Computed values

With PET-OMAD-S (machine-learned potential), we obtain for monoclinic NaLiK2S2 (C2) (remark: without LO-TO splitting) a top optical phonon of 551 cm⁻¹. With PBEsol, we obtain for Ti2HfCN2 (Imm2) (on the lattice of Ti2NbCN2) an electron-phonon coupling constant λ of 0.497 and an electrons' mean free path at 300 K of 6.548 nm. With PET-OMAD-S (machine-learned potential), we obtain for YGa2Ge2 (I4/mmm) a lowest optical phonon at the zone centre (negative if imaginary) of -44.03 cm⁻¹. Calculations on orthorhombic Zr3InN (Pmmm) with PBEsol yield a longitudinal speed of sound in a polycrystal of 5.172 km/s, a transverse speed of sound in a polycrystal of 2.674 km/s and an elastic Debye temperature of 338.9 K. With vdW-DF3-opt1, we obtain for HfZrS2Te2 (P-3m1) a density of states within about 0.2 eV of the Fermi level of 0.321 states/eV per atom. Calculations on monoclinic Y2CuAl3 (Cm) with rev-vdW-DF2 yield a volume of 20.3 Å³ per atom. With CAM-B3LYP, we obtain for cubic Cs2Te (Fm-3m) a calculated smallest direct gap of 5.393 eV. As measured, Cs2Te (Pnma) has a band gap of 3.3 eV. With PET-MAD-S 1.6 (machine-learned potential), we obtain for orthorhombic NbWMoSi6 (Fmm2) (remark: without LO-TO splitting) a top optical phonon of 410 cm⁻¹. With evGW0@r2SCAN, we obtain for GaBNP (Pmc21) (-3.6% uniaxial strain along [100], other dimensions held) a calculated band gap of 1.39 eV. Calculations on orthorhombic Ta2PdSi2 (Immm) with PBEsol yield a volume of 14.9 Å³ per atom. Calculations on W4Nb3 (R-3m) (on the lattice of Ta4Nb3) with HSE06 yield a calculated band gap of 0.00 eV. Calculations on half-Heusler VCoSb (under 2.5 GPa pressure) with r2SCAN (remark: doubtful) yield a density of states within about 0.2 eV of the Fermi level of 1.004 states/eV per atom, a mean Fermi velocity of 1.214 10⁵ m/s, a spin polarisation near the Fermi level of 99.06 % and a largest spin moment on one atom of 1.565 μB. Calculations on trigonal Al3BN3P (P3m1) with LDA yield a calculated smallest direct gap of 1.565 eV. Calculations on tetragonal ScAgF4 (P4/mmm) with PBEsol yield a highest zone-centre vibration of the computed cell of 478.5 cm⁻¹. With HSE06, we obtain for cubic Nb2VMo (Fm-3m) an energy of formation of -0.03 eV per atom. Calculations on orthorhombic KScTi2O6 (Imm2) with SevenNet-0 (machine-learned potential) yield an energy of formation of -2.94 eV per atom. Calculations on monoclinic In8SnPb (C2/m) (-2.4% (010) biaxial strain) with r2SCAN yield a density of states within about 0.2 eV of the Fermi level of 0.430 states/eV per atom. With rSCAN, we obtain for orthorhombic RuIr3 (Pmmm) (remark: doubtful) a mean Fermi velocity of 5.622 10⁵ m/s. Calculations on rhombohedral La6BiO12 (R-3) with r2SCAN yield a density of states within about 0.4 eV of the Fermi level of 0.860 states/eV per atom. Calculations on trigonal ordered GaP0.75As0.25 (P3m1) (+0.5% (11-20) biaxial strain) with HISS yield a calculated band gap of 2.14 eV. Experimentally, GaP0.75As0.25 (alloy, F-43m) has a band gap of 2.12 eV (300 K, indirect, single-crystal epitaxial film, optical measurement). With PBEsol, we obtain for MoIr5 (Cmmm) a bulk modulus of 370 GPa. With PBEsol, we obtain for rhombohedral KRhO2 (R3m) a hole mass (harmonic mean over directions) of 4.861 m_e, a shear modulus (Hill average) of 58.33 GPa, a Young's modulus (Hill average) of 151.2 GPa, an elastic constant C11 of 248.8 GPa and an elastic constant C12 of 86.55 GPa. Calculations on Ni4AuSn3 (P4/mmm) with PBEsol yield an elastic constant C33 of 172.3 GPa, an elastic constant C44 of 43.65 GPa, a Poisson's ratio (Hill average) of 0.406, a longitudinal speed of sound in a polycrystal of 4.090 km/s, a transverse speed of sound in a polycrystal of 1.624 km/s and an elastic Debye temperature of 223.0 K. Calculations on hexagonal MgGeN2 (P63/mmc) with PET-OMat-S (machine-learned potential) yield an energy of formation of 0.05 eV per atom.